DFT results

Calculations on O6 Rb2 S1 Se1 Zn1 [R$\bar{3}$m] with DFT-PBEsol yield a volume per atom of 15.2 Å³ per atom.

With PET-OMAD-S (machine-learned potential), we obtain for TaWC2 [Fd-3m] a volume per atom of 10.6 Å³ per atom.

Calculations on L12 Ni$_{3}$Au with EAM (force field) yield a volume per atom of 12.4 Å³ per atom.

Calculations on Pb2ZrTaO6 [P4/mmm] (-2.25% biaxial strain in the (001) plane) with rSCAN yield a calculated E$_{g}$ of 0.00 eV.